DFT results

We ran DFT-r2SCAN on Nb4Ti8Mg6N17 (space group I41/a) and found that its magnetic moment is 0.0 μB/atom.
When C2NCl5 (space group P21/m) is calculated with r2SCAN+D4, the magnetic moment is 0.0 μB/atom.
We ran DFT-r2SCAN on InCuLaBa2O7 (space group I4mm) and found that its formation energy is -2.3 eV/atom.
We ran r2SCAN+U fit to orders, mean field on perovskite RbMnF3 (space group Pm-3m) (transition: Néel) and found that its mean-field Néel temperature by the fit to orders is 106 K.
When CuNaO2 (space group C2/m) is calculated with r2SCAN+rVV10, the shear modulus is 40 GPa and the Young's modulus is 102 GPa.
When CdBe2Ni2 (space group I4/mmm) is calculated with DFT-r2SCAN, the density is 6.92 g/cm³, the energy above competing phases is 467 meV/atom, the cohesive energy is 3.50 eV/atom and the states at Fermi level is 0.44 per eV per atom.
We ran DFT-HSE06 on W3Zn2Cs2O12 (space group R3) and found that its calculated band gap is 5.7 eV.
We ran DFT-r2SCAN on NbOsLi2O6 (space group R-3) and found that its calculated least direct gap is 1.41 eV.
When Al2Pt3Zr3 (space group P63/mcm) is calculated with DFT-r2SCAN, the density is 10.54 g/cm³, the energy above competing phases is 69 meV/atom, the cohesive energy is 6.25 eV/atom and the states at Fermi level is 0.58 per eV per atom.
We ran r2SCAN+rVV10 on AuAgS (space group C2/m) and found that its bulk modulus is 47 GPa.
When MnBiO2Cl (space group Cm) is calculated with r2SCAN+rVV10, the magnetic moment is 0.0 μB/atom.
We ran DFT-r2SCAN on BaB6 (space group Pm-3m) and found that its density is 4.32 g/cm³, its energy above competing phases is -503 meV/atom, its cohesive energy is 6.10 eV/atom and its states at Fermi level is 0.01 per eV per atom. In experiments on it, the density is 4.36 g/cm³ (cubic, 289 K).
When AuAgCs2 (space group Amm2) is calculated with DFT-PBE, the calculated band gap is 0.0 eV.
When RbCsSe2 (space group Imm2) is calculated with DFT-r2SCAN, the volume is 46 Å³/atom.
When PdLi3F5 (space group Cmcm) is calculated with DFT-r2SCAN, the magnetic moment is 0.0 μB/atom.
We ran r2SCAN+rVV10 on Rb2HgBr4 (space group P21/m) and found that its calculated band gap is 2.6 eV.
When VOCl2 (space group C2/c) is calculated with r2SCAN+rVV10, the density is 3.08 g/cm³, the energy above competing phases is -52 meV/atom and the cohesive energy is 4.59 eV/atom. Experimentally, VOCl2 (Immm) has a density of 2.88 g/cm³ (293 K, pycnometry).
We ran DFT-r2SCAN on PtAgO3 (space group Cc) and found that its volume is 12 Å³/atom.
When La3Li3Sb4 (space group I-43d) is calculated with r2SCAN+rVV10, the density is 6.12 g/cm³, the energy above competing phases is 176 meV/atom and the cohesive energy is 3.92 eV/atom.
We ran r2SCAN+D4 on BiPtSc (space group F-43m) and found that its calculated band gap is 0.0 eV.
We ran r2SCAN+rVV10 on scheelite-type Mo2BiLiO8 (space group I-4) and found that its magnetic moment is 0.0 μB/atom.
When Cs2HgGePo4 (space group I-42m) is calculated with r2SCAN+rVV10, the formation energy is -0.5 eV/atom.
We ran DFT-r2SCAN on BiF3 (space group Pnma) and found that its density is 8.33 g/cm³, its energy above competing phases is 21 meV/atom and its cohesive energy is 3.82 eV/atom. Experiment gives BiF3 (phase not stated) a density of 8.25 g/cm³ (293 K) and a cohesive energy of 3.47 eV per atom (heats of formation).
When MoLi2O3 (space group C2/m) is calculated with r2SCAN+U, the volume is 9 Å³/atom.